Crystal & Space group & Case & Theory & Remark & Result \\
\hline
hexagonal gallium(III) nitride & - & Mg substitutional on Ga adjacent to a Fe substitutional on Ga & HSE06 & shallow levels aren't counted & maximum stable defect charge q 0 e; lowest charge at which the defect is stable -1 e \\
α-quartz silicon dioxide & - & Ge substitutional on Si adjacent to a Ge substitutional on Si & HSE06 & shallow levels aren't counted & maximum stable defect charge q 0 e \\
monoclinic gallia & - & Li in an interstitial position adjacent to a C substitutional on O & HSE06 & C_O–Li_i(+5) may not be converged; the host may rearrange around C_O–Li_i(+5); shallow levels aren't counted & maximum stable defect charge q 5 e \\
monoclinic zirconium oxide & P2$_{1}$/c & Ge substitutional on Zr & HSE06 & shallow levels aren't counted & maximum stable defect charge q 1 e; lowest charge at which the defect is stable -2 e \\
2H-aluminum nitride & - & S substitutional on N adjacent to a Li substitutional on Al & HSE06 & shallow levels aren't counted & maximum stable defect charge q 2 e; lowest charge at which the defect is stable -1 e \\
HfZrO4 & Pc & Y on Zr's site next to interstitial H, an ordered alloy & HSE06 & shallow levels aren't counted & maximum stable defect charge q 1 e; lowest charge at which the defect is stable -2 e \\